{"compound": "HfVF6", "space_group": "Fm-3m", "method": "hybrid DFT (HSE06)", "energy of formation [eV per atom]": -3.72}
{"compound": "RuAsTe", "space_group": "P21/c", "method": "an optimally tuned hybrid with spin-orbit coupling", "calculated band gap [eV]": 1.08}
{"compound": "CaMg7Si8O24", "space_group": "P1", "method": "hybrid DFT (HSE06)", "calculated least direct gap [eV]": 6.72}
{"compound": "SrNi4O8", "space_group": "R-3m", "method": "PBEsol+DMFT at 600 K", "share of one kind of magnetic ion in the states at the poorer edge of the gap by DMFT [%]": 0.00}
{"compound": "L12 MnPt3", "method": "r2SCAN+DMFT at 600 K with a fixed double counting, paramagnetic", "paramagnet's gap by DMFT [eV]": 0.0, "largest instantaneous local moment along one axis by DMFT [μB]": 4.03, "paramagnet's largest lasting local moment along one axis by DMFT [μB]": 3.90}
{"compound": "(111) PON9 surface", "space_group": "P21/c", "method": "r2SCAN+rVV10", "surface energy [J/m²]": 0.15}
{"compound": "Co2N", "space_group": "Pnnm", "system": "(211) surface", "method": "DFT (r2SCAN)", "surface energy [J/m²]": 1.35}
{"compound": "CuTa2S4", "space_group": "P3m1", "method": "r2SCAN+rVV10", "net moment [μB per atom]": 0.00}